PBE+D3(BJ) run on MgZn7O8 (space group Pm, #6) (remark: doubtful: it includes the strain energy of another functional's geometry) finished: heat of formation = -1.59 eV atom⁻¹
MACE-MPA-0 (machine-learned potential) run on Ir2P (space group Fm-3m, #225) finished: heat of formation = -0.41 eV atom⁻¹
PET-MAD-S 1.6 (machine-learned potential) run on YSc2F9 (space group Cmmm, #65) finished: heat of formation = -4.31 eV atom⁻¹
DFT-PBEsol run on LiCdSn (space group P63/mmc) finished: heat of formation = -0.19 eV atom⁻¹